| Crystal | System | Functional | Remark | Result |
|---|---|---|---|---|
| an O vacancy with added N near the interface of amorphous SiO2 on amorphous InGaZnO4 (model 2) | 6.6 Å into the amorphous InGaZnO4 from interface 1 | r2SCAN | one site in one model; a metastable level in HSE06; the glass itself may hold the carrier; the same calculation in HSE06 missed its lab check | E(0/-1) − E$_{V}$, with E$_{V}$ of amorphous InGaZnO$_{4}$ 0.48 eV |
| V_O with added H near the a-Al$_{2}$O$_{3}$/a-InGaZnO$_{4}$ interface | depth in a-Al$_{2}$O$_{3}$ = 2.0 Å, relative to interface 1 | HSE06 | one site in one model; one charge is only metastable; the passivant doesn't stay bonded at the defect; includes a wider rearrangement of the stack; its depth differs with its charge; this method missed its lab check | E(+3/+2) − E$_{V}$, with E$_{V}$ of amorphous InGaZnO$_{4}$ 4.72 eV; E(+3/+1) − E$_{V}$, with E$_{V}$ of amorphous InGaZnO$_{4}$ 3.30 eV |